Simulation summary

[r²SCAN] FeS (iron sulfide), sheet, uniaxially strained in-plane by -1.5%, normal to a shortest lattice vector: work function φ = 4.89 eV
[GGA-PBE] C, sheet, -3% biaxial strain in its plane (remark: doubtful): work function φ = 4.09 eV